First-principles data

amorphous Ga-Zn-O with Ga:Zn = 2:1, O atom (bonded to 2 Ga and 1 Zn; 2.77 Å from the defect) (the lower in shift of 2 such) at interstitial H (charge -1; as H on metal; nearest metals Ga at 1.6 Å, Ga at 2.7 Å, Zn at 3.0 Å, Zn at 3.0 Å and Ga at 3.1 Å) by DFT (r2SCAN) (remark: not checked against measurements; a learned potential made the glass; usually not the lowest form at this charge; without the cell's charged background, about 0.2 eV higher per unit of positive charge; with the core hole its sign may differ) → initial-state O 1s core-level shift (CLS) from the mean O binding energy in the defect-free film -0.35 eV, O 1s BE shift (initial state only, same atom, defective minus pristine) -0.10 eV
amorphous In-Zn-O with In:Zn = 5:1, O atom (bonded to 4 In; 2.45 Å from the defect) at interstitial H (charge +1; as a hydroxyl; nearest metals In at 2.5 Å, In at 2.6 Å, In at 2.7 Å, In at 2.8 Å and In at 3.2 Å) by DFT (r2SCAN) (remark: not checked against measurements; a learned potential made the glass; without the cell's charged background, about 0.2 eV higher per unit of positive charge; with the core hole its sign may differ) → initial-state O 1s core-level shift (CLS) from the mean O binding energy in the defect-free film -0.09 eV, O 1s BE shift (initial state only, same atom, defective minus pristine) 0.02 eV
amorphous mixed oxide of indium, gallium and zinc in the atomic proportions 1:1:4, O atom (bonded to 2 Ga and 1 Zn; 3.16 Å from the defect) at an O vacancy (charge +2; the missing O was bonded to 1 Ga and 2 Zn; nearest metals Zn at 2.1 Å, Zn at 2.3 Å, Ga at 2.9 Å, Zn at 3.1 Å and Zn at 3.2 Å) by DFT (r2SCAN) (remark: not checked against measurements; a learned potential made the glass; without the cell's charged background, about 0.2 eV higher per unit of positive charge; with the core hole its sign may differ) → initial-state O 1s core-level shift (CLS) from the mean O binding energy in the defect-free film 0.64 eV, O 1s BE shift (initial state only, same atom, defective minus pristine) 0.30 eV
amorphous In-Ga-O with In:Ga = 1:2, O atom (bonded to 3 Ga; 3.94 Å from the defect) at an O vacancy (charge 0; the missing O was bonded to 1 In and 2 Ga; nearest metals Ga at 1.7 Å, In at 1.8 Å, Ga at 2.4 Å, Ga at 3.4 Å and Ga at 3.4 Å) by DFT (r2SCAN) (remark: not checked against measurements; a learned potential made the glass; it may ionize in a larger cell; with the core hole its sign may differ) → initial-state O 1s core-level shift (CLS) from the mean O binding energy in the defect-free film 0.49 eV, O 1s BE shift (initial state only, same atom, defective minus pristine) -0.08 eV